Mg3S2Te [#71] by r2SCAN-L => ΔEf -1.3 eV per atom
Co2PtPdSi2 [P-4m2] by GGA-PBEsol => B0 207 GPa